Calculated properties

Mn1 Rh5 [Amm2] was studied in r2SCAN, where its average Bader charge of Mn equals 0.81 e and its average Bader charge of Rh equals -0.16 e.